- monoclinic ordered PbSnSe0.75Te1.25 (space group Cm, No. 8), neutral missing Pb atom (v(Pb)) (site 1 of 3), supercell size: 32 atoms, reference: pure elements: r2SCAN+rVV10 (remark: doubtful: it includes the strain energy of another functional's geometry) defect formation energy 1.67 eV